According to rVV10, a neutral vacant iodine site (site 3 of 3) in Y₂I₃ (C2/m) (I-rich limit, 30-atom supercell) has a formation energy of 3.55 eV. At the r2SCAN+SOC level, a neutral vacant niobium site (site 2 of 2) in HfTaNbN₃ (P3m1) (48-atom cell, μi = μi(pure element)) (remark: doubtful: it includes the strain energy of another functional's geometry) shows a formation energy of 3.32 eV.